Computed values

| compound | case | theory | remark | result |
|---|---|---|---|---|
| isolated neutral F–Cl atom pair | lowest electronic state found, unrestricted calculation | scalar-relativistic ωB97M-V | unlike r2SCAN's | net number of unpaired electrons at 0.15 Å 0.00; net number of unpaired electrons at 0.2 Å 0.00; net number of unpaired electrons at 0.25 Å 0.00; net number of unpaired electrons at 0.3 Å 0.00; net number of unpaired electrons at 0.35 Å 0.00 |
| Cu(100) with 1.0×10¹⁴ Br/cm² on its terrace | etch step *CuBr + *Br → CuBr2(g) (the Cu is an adatom, and takes Br from the terrace), 1.01 nm² surface cell | r2SCAN+rVV10 | - | zero-point correction to the activation barrier 0.00 eV |
| gas-phase reaction Hf(NMe2)3(dmae) → Hf(NMe2)3 + dmae | dmae: 2-dimethylaminoethoxo | PBE0-D3(BJ) | not checked against measurements | bond dissociation enthalpy at 298 K 502.9 kJ mol⁻¹; entropy of reaction at 298 K and 1 bar 224 J/(mol K) |
| amorphous mixed oxide of indium, gallium and zinc in the atomic proportions 1:1:2 | O atom (bonded to 1 In and 2 Zn at 1.88 to 2.08 Å), quenched structure 3, no defects | LAK on r2SCAN geometries | such values missed their lab check; a learned potential made the glass | electric quadrupole coupling constant C_Q of the O-17 nucleus 4.11 MHz |
| gas-phase reaction ZnMe(Me-amd) → Zn(Me-amd) + Me | Me-amd: N,N'-dimethylacetamidinato | a collision-limit estimate on PBE0-D3(BJ) | not checked against measurements | upper limit of log10 k∞ (k∞ in s⁻¹) at 200 °C -15.3; upper limit of log10 k∞ (k∞ in s⁻¹) at 300 °C -9.5; upper limit of log10 k∞ (k∞ in s⁻¹) at 400 °C -5.4 |
| single Rh adatom at an Al-substituted B-type step of Rh(111), with every second edge atom replaced by Al | - | transition-state theory on PBEsol | the same calculation in r2SCAN+rVV10 missed its lab check on barriers; the adatom is metastable, as it's lower once it enters or rearranges the surface; the added element's arrangement is assumed; the prefactor is assumed, and may be tenfold off | per-path rate constant for interlayer exchange down the step at 25 °C 1.2e+10 s⁻¹; per-path rate constant for interlayer exchange down the step at 100 °C 3.5e+10 s⁻¹ |
| a-HfO2/a-In2O3 interface with a nearby oxygen vacancy | 1.3 Å into the amorphous In2O3 from interface 1, total charge +1, reaction: H in the O vacancy → the vacancy + H on a nearby anion | r2SCAN + transition-state theory with a kT/h prefactor | one path at one site in one model; not checked against measurements | log₁₀ of the forward reaction rate (s⁻¹) including zero-point energy at 125 °C -4.1; log₁₀ of the forward reaction rate (s⁻¹) including zero-point energy at 400 °C 3.1 |
| Al2O3 on In0.5Ga0.5As(001) (As-term.) | Al atom (bonded to 4 O at 1.71 to 1.88 Å; 5.8 Å into the amorphous Al2O3 from the interface) in a stack | hybrid DFT (HSE06) | one small model of the interface; the alloy is an ordered stand-in | IAO partial charge on Al in the ground state 1.36 e |